{"formula": "BaMgI4", "sg": "I41/a", "case": "(112) surface", "xc": "r2SCAN+rVV10", "ionization energy [eV]": 6.53}
{"formula": "MgGa2SnAs4", "sg": "I-42m, #121", "case": "Ge substituting for As", "xc": "the study of a defect (r2SCAN+rVV10, along one configuration coordinate)", "defect's Huang-Rhys factor": 12.5, "room-temperature width of the acceptor's emission band [eV]": 0.29}